- HfN (Fm-3m), Mo on Hf's site, rich limits set by the pure elements or spontaneous vacancies, ignoring other compounds: r²SCAN (remark: not checked against measurements) dissolution energy of Mo from bulk Mo (Hf-rich) 2.29 eV, dissolution energy of Mo from bulk Mo (N-rich) 1.40 eV
- monoclinic gallium oxide, gallium-site antimony, most stable geometry for each charge state: HSE (remark: not checked against measurements) relaxation volume of the defect with charge 0 15.3 Å³, slope of the defect formation energy versus biaxial strain in the (001) plane (tensile positive) for charge state 0 -257 meV/%, formation energy change per unit tensile strain under [100] uniaxial stress, defect charge 0 -59 meV/%
- m-zirconia, oxygen-site carbon, charge -1, spin 1/2, on the O site with 4 Zr at a mean 2.21 Å, about C1 symmetry, nucleus: Zr with 6 O at 2.10 to 2.25 Å and 1 C at 2.24 Å, 2.24 Å from the atom with the most spin: r2SCAN on HSE06 geometries (remark: this charge is never the stable one; the isotropic part is numerically unsure by about 3 MHz; the isotropic part lacks core polarization; in a test radical the isotropic part was over 25% off the all-electron value) isotropic component of the ⁹¹Zr hyperfine tensor 13.7 MHz
- splitting of surface-bound NH into adsorbed hydrogen and nitrogen atoms on Ni(111): r2SCAN+rVV10//rev-vdW-DF2 (remark: not checked against measurements) reaction energy with each species adsorbed separately 0.36 eV
- bare CoSi2(111), ending in a Si-Co-Si trilayer, Cl atom (bonded to Si and Co of the surface) of reacted SiH2Cl2 (split into ClH2Si (on Co and Si) and Cl (on Co and Si)), coverage 0.91 per nm²: r2SCAN ΔSCF on r2SCAN+rVV10 geometries (remark: not checked against measurements; other products may be lower) BE(Cl 2p3/2) + Φ(adsorbate-free surface) − BE(Cl 2p3/2, Cl bonded to Si in SiH₂Cl₂ gas) -2.39 eV, initial-state Cl 2p3/2 chemical shift referenced to Si-bonded Cl in the free SiH₂Cl₂ molecule, after adding the surface's pre-adsorption work function 0.89 eV, final-state contribution to the Cl 2p3/2 core-level shift relative to Cl bonded to Si in gas-phase SiH₂Cl₂, with the work function of the adsorbate-free surface added -3.28 eV
- InGaZnO4 (P2/m), F on O's site next to interstitial F, Ga and Zn ordered in rows, charge +1, spin 1/2, on the O site with 2 Ga and 2 Zn at a mean 1.99 Å, about C1 symmetry, nucleus: F with 1 Ga at 1.83 Å, part of the defect, 4.05 Å from the atom with the most spin: PBEsol on HSE06 geometries (remark: in a test radical the isotropic part was over 25% off the all-electron value) isotropic ¹⁹F hyperfine coupling constant -1.72 MHz, axial component b of the fluorine-19 hyperfine interaction (A∥ = a_iso + 2b) 2.30 MHz
- thermal ALD of RhAl on Al/Rh-terminated RhAl(110) from [RhCl(PF3)2]2, then Al(C2H5)3, doses: 10 Pa for 2 s then 100 Pa for 10 s, with 5 s purges: a mean-field microkinetic model on r2SCAN+rVV10//rev-vdW-DF2 (worse than guessing on published processes) (remark: this model missed its lab check; growth from the precursor alone may be false; unlimited, CVD-like growth from an endless supply of gas, off the film's composition, with solid C favoured; the amount may depend on the film's assumed reach) net Al loading per cycle at T = 400 °C 120 atoms/nm², net Rh loading per cycle at T = 400 °C 47 atoms/nm²
- amorphous SiO₂ with 4.1 OH/nm², bis(acetylacetonato)dicarbonylruthenium adsorbed on a full inhibitor layer of bis(dimethylamino)dimethylsilane (bound by SiMe2(NMe2)2 + H* → SiC4H12N* + C2H7N; 2.1 per nm²), surface cell area 1.45 nm²: transition-state theory on optB88-vdW//r2SCAN+rVV10 (remark: not checked against measurements; one patch of a glass that a learned potential made; the slab has a lower form; with estimated vibrations) activation energy of non-dissociative desorption at 250 °C (Arrhenius) 0.99 eV, decadic logarithm of the molecular desorption rate constant in s⁻¹ at 150 °C 6.9, decadic logarithm of the molecular desorption rate constant in s⁻¹ at 250 °C 9.2, decadic logarithm of the molecular desorption rate constant in s⁻¹ at 350 °C 10.7
- gaseous RhOI⁻, quartet, anion of: iodooxorhodium: B2GP-PLYP-D3(BJ)//ωB97X-D3(BJ) (remark: the doublet is spin-contaminated, so the true gap may differ much) Eel(doublet) − Eel(quartet) 0.33 eV
- gaseous NbBr2⁻, quintet, anion of: niobium dibromide: B2GP-PLYP-D3(BJ)//ωB97X-D3(BJ) (remark: the singlet is spin-contaminated, so the true gap may differ much; a ground state's spin is unsure) ΔE(quintet → singlet) excluding zero-point energy 0.42 eV
- Al(Me-amd)(C2H5)2 adsorbed on Al-terminated θ-CuAl2(001), Me-amd: N,N'-dimethylacetamidinate: rev-vdW-DF2 adsorption-induced change in zero-point energy 0.03 eV, net atoms-in-molecules (AIM) charge of the adsorbate -1.67 e, Δφ on adsorption at 1.83 nm² per adsorbate -0.21 eV, upper end of the adsorbate's harmonic vibrational spectrum 3003 cm-1
- gas-phase silylation Ti(N(CH3)2)2Cl2 + SiH4 → Ti(N(CH3)2)(SiH3)Cl2 + HN(CH3)2: ωB97X-D3(BJ) length of the reacting Ti–N bond in the first reactant 1.84 angstrom, MBO(Ti–N) for the reacting bond in the first reactant 1.15, q_Hirshfeld(Ti) in the first reactant 0.45 e, H–Si interatomic distance for the bond undergoing reaction in the second reactant 1.48 angstrom, H–Si Mayer bond order in the second reactant (reacting bond) 0.96
- one Pd atom on free-standing monolayer 1H-MoS2 with Re in place of one Mo, where it lands: r2SCAN+rVV10 (remark: the spin state depends on the k-mesh) atomic moment of palladium by Hirshfeld analysis 0.01 μ_B, total magnetization 1 μ_B
- substrate-free Hf₀.₅Zr₀.₅O₂ film with a thickness of 6 cation layers, cut parallel to the (010) plane of the polar Pca21 crystal, both faces modified, each with 1 × (2 F replacing one O) per 27 Å² cell, Hf and Zr occupying alternate planes, polar along c: r2SCAN+rVV10 (remark: not checked against measurements) mean surface M–(μ_4-O) bond distance 2.20 angstrom, avg. Bader charge of surface O (CN = 4) -1.36 e
- clean Mo(110) surface, N atom (bonded to 3 Si, and to Mo of the surface) of intact adsorbed trisilylamine, θ = 0.89 nm⁻²: RPBE ΔSCF on r2SCAN+rVV10 geometries (remark: its lab check passed, but had no case like this; partly dissociated, with a bond stretched by over 18%; at best metastable, as a reacted form is lower) nitrogen 1s electron binding energy below the Fermi level after calibration against a single experimental peak 397.40 eV
- Pd3Te2 (Cmcm), r2SCAN structure, axes a < c < b: r2SCAN + Boltzmann transport with a constant mean free path (remark: not checked against measurements) orbital magnetoresistance with the field perpendicular to the current (three-axis average, field × mean free path = 100 T nm) 2.8 %, orbital magnetoresistance with the field perpendicular to the current (three-axis average, field × mean free path = 1000 T nm) 64 %, longitudinal orbital MR ratio [ρ(B) − ρ(0)]/ρ(0) at Bℓ = 100 T nm, three-axis mean 1.6 %, longitudinal orbital MR ratio [ρ(B) − ρ(0)]/ρ(0) at Bℓ = 1000 T nm, three-axis mean 26 %
- gaseous InMe(OSiH3)⁻, singlet, anion of: methyl(siloxo)indium: ωB97X-D3(BJ) interatomic distance d(In-C) 2.282 angstrom, interatomic distance d(In-O) 2.169 angstrom, C–In–O interatomic angle 93 degrees
- gaseous Ga(C9H22N3Si)(Me)2 (C9H22N3Si has SMILES [CH2-][Si](C)(C)C1N(C)CN(C)CN1C), from the crystal with space group P21/c, 4 formula units per primitive cell: rev-vdW-DF2 electric dipole moment 3.45 D, Ga-C bond length (avg.) 2.001 angstrom, Ga-N bond length (avg.) 2.195 angstrom
- layered hexagonal (held flat) Al0.67Sc0.33N with Ti on 18.8% of the cation sites and compensating vacancies on 6.25% of the cation sites, stress-free, one quasi-random Al20Sc16Ti9N48 cell: HSE06 on r2SCAN+rVV10 geometries (remark: this method missed its lab check) theoretical band gap (counting any defect levels) 2.06 eV
- F-covered amorphous HfO₂ (6.7 F atoms/nm²), reaction Hf(hfac)4* → Hf vacancy + Hf(hfac)4(g) at a top Hf atom (originally bonded to 5 F and 1 O), 1.19 nm² supercell: rev-vdW-DF2//r2SCAN+rVV10 (remark: not checked against measurements; a state may be metastable; crowded by its periodic images; one patch of a glass that a learned potential made; the surface is metastable, as it has a lower form) etch product desorption energy 1.77 eV
- orthorhombic nickel monosilicide (Pnma, no. 62), nickel-site platinum, MnP structure, 96-atom host supercell: r²SCAN QTAIM atomic charge q(Pt) -1.63 e, shortest platinum-silicon distance 2.36 angstrom, coordination number of Pt 8, defect relaxation volume 7.1 Å³, minimum principal value of the elastic dipole tensor Pij 7.5 eV, second principal value P2 of the elastic dipole tensor 7.9 eV
- pristine Si(001)(2×1), band of the rock of SiH3 bonded to Sn (2 modes per cell) at the reacting site after the step SiH4(g) → SiH3* + H* (at the two atoms of one dimer (bare Si and bare Sn)), 2.4 nm² surface cell: GGA-PBEsol (remark: not checked against measurements; the product may have lower forms; rough, from few k-points) IIR per cell (in-plane, x + y) 62 km/mol
- RuCl₂(CO)₂ on N-precovered Ru(0001) (5.9 N/nm²), supercell area of 1.02 nm²: optB88-vdW//rev-vdW-DF2 (remark: the same calculation in rev-vdW-DF2 missed its lab check on clean surfaces) reaction energy of formation from solid ruthenium and the gases CH₄, H₂O, HCl and H₂ 1.09 eV, change in adsorbate binding energy from the clean surface (positive = weakened, negative = strengthened) 1.52 eV
- the gas-phase ion-pair formation e⁻ + TiS → Ti⁺ + S⁻ + e⁻: ωB97M-V//ωB97X-D3(BJ) (remark: not checked against measurements; unsure, as CCSD(T) disagrees) thermochemical threshold at 0 K 8.85 eV